{"formula": "CsMgVBr6", "sg": "No. 5", "xc": "r2SCAN+U+rVV10 shifted to the HSE06 gap", "index of refraction at 589 nm for light polarized 21° from the c-axis": 1.81, "index of refraction for b-polarized light (589 nm)": 1.84, "index of refraction at 589 nm along a principal axis tilted 22° from a": 1.85}